Simulation summary

α-cristobalite SiO2(101) with 4.9 single silanols per nm², band of the antisymmetric C-H stretch of CH2 bonded to C and N (2 modes per cell) at the reacting site after the step O-SiMe3* + SiH2(NEt2)2 → O-SiH2(NEt2)* + SiMe3(NEt2) (earlier: SiMe3(NMe2) binds at O-H and loses NMe2 as HNMe2), 1.6 nm² cell by r²SCAN+rVV10 (remark: such values missed their lab check in r2SCAN+rVV10; the product may have lower forms) -> harmonic band position averaged over modes with intensities as weights 3065 cm⁻¹, Morse-corrected vibrational frequency 2937 cm⁻¹, harmonic band position after H → D exchange 2270 cm⁻¹